With PBEsol, we obtain for InGa4AlP6 (R3) (+1% biaxial strain in the (0001) plane) a lowest optical phonon at the zone centre (negative if imaginary) of 68.96 cm⁻¹.